First-principles data

| formula | symmetry | system | observed | theory | result |
|---|---|---|---|---|---|
| matlockite-type GdOCl | - | +1.5% uniaxial strain along [001] | - | GAM | calculated energy band gap 2.17 eV |
| pyrite-type PtP2 | Pa-3 | - | - | PET-MAD-S 1.6 (machine-learned potential) | modulus of rigidity (Hill average) 110.8 GPa; Hill-averaged Young's modulus 270.0 GPa; C11 354.2 GPa; C12 62.36 GPa; C44 92.08 GPa; Voigt-Reuss-Hill Poisson ratio ν_VRH 0.218 |
| ordered Cu₂CdGeSe₀.₅S₀.₅Te₃ | Cm | - | - | HSE06 | calculated direct band gap 0.830 eV |
| Fe₆In₂SnSb | P-6m2 | - | - | GAM | mean density of states in a window of roughly ±0.2 eV centred on E_F 0.909 states/eV per atom; spin polarization near the Fermi level -70.55 %; maximum spin magnetic moment on a single atom 2.881 μB |
| Ba2CoZnO2S2 | P3m1 | - | - | PBEsol | E_onset (α = 10 μm⁻¹) 2.702 eV; R at 589 nm 17.45 %; n at 589 nm 2.419; extinction coefficient κ (λ = 589 nm) 0.179; n at 193 nm 2.386; extinction coefficient κ (λ = 193 nm) 1.347 |
| CoAl3 | P63/mmc | +2.25% uniaxial strain along [0001], other dimensions held | - | PET-OMat-S (machine-learned potential) | elastic strain energy 4.993 meV atom⁻¹; longitudinal stress in uniaxial tension (+) or compression (−) 4.880 GPa |
| cubic InN | - | at 5 GPa | InN (zincblende, F-43m) at ambient pressure: band gap = 0.61 eV (direct) | HSE06 | calculated direct band gap 0.660 eV |
| ε-TaN | P-62m | +3% uniaxial strain along [1-100], other dimensions held | - | r2SCAN | average nearest-neighbor distance ⟨d_NN⟩ 2.100 angstrom; smallest first-neighbour distance of tantalum 2.050 angstrom; d_max from Ta to its first coordination shell 2.197 angstrom |
| In₄Al₃As₄P₃ | R3m | at 1.5 GPa | - | PBEsol | m_h* (harmonic average over directions) 0.158 mₑ |
| Ca₂Ga₂O₅ | Ima2 | +2% biaxial strain in the (001) plane | - | rSCAN | average electron effective mass 0.31 mₑ |
| VPt | Pm-3m | on the lattice of TiPt | - | PBEsol | magnetic moment per atom 1.00 Bohr magnetons per atom |
| LaRuN2 | P3121 | on the lattice of LaFeN2 | - | OFR2 | mean density of states in a window of roughly ±0.4 eV centred on E_F 0.613 states/eV per atom |
| β-FeSi₂ | - | at 4 GPa | FeSi2 (β, Cmce) at ambient pressure: band gap = 0.85 eV (direct, approximate) | M08-SO | calculated energy band gap 3.83 eV |
| ordered Cd₀.₅Hg₀.₅S₀.₅Se₀.₅ | P3m1 | -2.4% biaxial strain in the (0001) plane | - | MACE-MPA-0 (machine-learned potential) | wavenumber of the lowest-lying optical phonon at the Brillouin zone centre (negative if imaginary) 29.66 cm⁻¹ |
| Nb₄W₂AgCu | R-3m | - | - | HSE06 | calculated energy band gap 0.00 eV |
| ZnGaSnAs₃ | Imm2 | - | - | r2SCAN | K_0 64 GPa |
| PbGeSi₃ | C2/m | - | - | PBEsol | cell volume per atom 23.8 A^3/atom |
| AlPTe₂Se₂ | P1 | - | - | MACE-MPA-0 (machine-learned potential) | wavenumber of the lowest-lying optical phonon at the Brillouin zone centre (negative if imaginary) 44.43 cm⁻¹ |
| stannite Cu2ZnSiTe4 | I-42m | +1.6% biaxial strain in the (001) plane | unstrained Cu2ZnSiTe4 (stannite, I-42m): band gap = 1.47 eV (300 K, direct) | M06-HF | calculated direct band gap 5.878 eV |
| Ca₂PbCl₆ | P-31m | - | - | PET-OMat-S+D3(BJ) (machine-learned potential) | C44 5.59 GPa; Voigt-Reuss-Hill Poisson ratio ν_VRH 0.280 |
| ZrPt₂In | Fm-3m | - | - | r2SCAN | cell volume per atom 18.1 A^3/atom |
| ZnSnAsP | I2₁2₁2₁ | +3.6% uniaxial strain along [100] | - | r2SCAN | m_h* (harmonic average over directions) 0.113 mₑ; elastic strain energy 6.680 meV atom⁻¹; longitudinal stress in uniaxial tension (+) or compression (−) 2.601 GPa |
| BaCr₂O₅ | Pmmn | - | - | HSE06 | calculated energy band gap 2.85 eV |
| delafossite LaCuO₂ | - | +1.6% biaxial strain in the (10-10) plane, other dimensions held | - | HSE06 | calculated direct band gap 4.000 eV; elastic strain energy 7.208 meV atom⁻¹; mean in-plane stress (negative in compression) 3.862 GPa |